DFT results

compound & space group & functional & result \\
\hline
monoclinic scandium orthotantalate & Pc, monoclinic & vdW-DF-C09 & formation energy per atom -3.50 eV atom⁻¹ \\
MnNiVO4 & Cmcm & PBE+U & volume per atom 12.1 Å^3/atom \\